Computed values

formula & case & method & remark & result \\
\hline
interstitial H near the Si(001)/Al$_{2}$O$_{3}$ interface & 6.3 Å into the amorphous Al2O3 from interface 1, the upper (001) face of Si against Al2O3, bonded to 1 O at charge +1, bonded to 2 Al at charge -1 & HSE06 & one site in one model; its depth differs with its charge & total spin moment in charge state -1 0.00 Bohr magnetons; nearest-neighbour distance of the H atom (H–Al), q = -1 1.715 Å; partial charge of the hydrogen atom from intrinsic atomic orbitals, charge state -1 -0.25 e \\
interstitial H near the interface of Al2O3 on Al0.25Ga0.75N(0001) & 0.9 Å into the Al0.25Ga0.75N from interface 2, the N face, (000-1), of Al0.25Ga0.75N against Al2O3, bonded to 1 N at charge +1, bonded to 2 Al at charge -1 & HSE06 & one site in one model & total spin moment in charge state +1 0.00 Bohr magnetons; nearest-neighbour distance of the H atom (H–N), q = +1 0.999 Å; partial charge of the hydrogen atom from intrinsic atomic orbitals, charge state +1 0.26 e \\
single N atom with free-standing divacancy-containing graphene & at its landing spot on the sheet & HSE06-D3(BJ) on r²SCAN+rVV10 geometries & bonds of the sheet break open; the spin state depends on the k-mesh & net spin moment 1 Bohr magnetons \\
interstitial H near the Si(001)/SiO$_{2}$ interface & 2.7 Å from interface 1 in a-SiO$_{2}$, bonded to 1 O for q = +1 and to 1 Si for q = -1 & HSE06 & one site in one model; its depth differs with its charge & total spin moment in charge state +1 0.00 Bohr magnetons; nearest-neighbour distance of the H atom (H–O), q = +1 1.018 Å; partial charge of the hydrogen atom from intrinsic atomic orbitals, charge state +1 0.41 e \\
Si dangling bond (backed by three C) with added NH2 near the interface of Al2O3 on 4H-SiC(0001) & interface 1 (Al$_{2}$O$_{3}$ on the silicon face, (0001), of 4H-SiC), 0.9 Å into the 4H-SiC & HSE06 & one site in one model; the passivant also bonds to other atoms; its depth differs with its charge & total spin moment in charge state 0 0.00 Bohr magnetons \\
interstitial C atom close to the interface between SiO$_{2}$ and 4H-SiC(1$\bar{1}$00) & depth 2.4 Å in 4H-SiC (interface 1), coordination 1C+2Si for q = +2, 1C+3Si for q = -2 & HSE06 & one site in one model; its depth differs with its charge & total spin moment in charge state -2 0.00 Bohr magnetons; C–C bond length, the shortest bond of the C atom, in charge state -2 1.478 Å; partial charge of the carbon atom from intrinsic atomic orbitals, charge state -2 -0.88 e \\
V_O with added N near the a-HfO$_{2}$/a-SiO$_{2}$ interface & depth in a-HfO$_{2}$ = 1.2 Å, relative to interface 1 & HSE06 & one site in one model & total spin moment in charge state +2 1 Bohr magnetons; nearest-neighbour distance of the N atom (N–O), q = +2 1.303 Å; partial charge of the nitrogen atom from intrinsic atomic orbitals, charge state +2 -0.33 e; Hirshfeld spin moment of the N atom carrying the most spin, charge state +2 0.57 Bohr magnetons \\
a Si vacancy with added 2 H near the interface of pseudomorphic Si0.75Ge0.25 on Si(001) & 3.4 Å into the Si0.75Ge0.25 from interface 1 & HSE06 & one site in one model & total spin moment in charge state -2 0.00 Bohr magnetons \\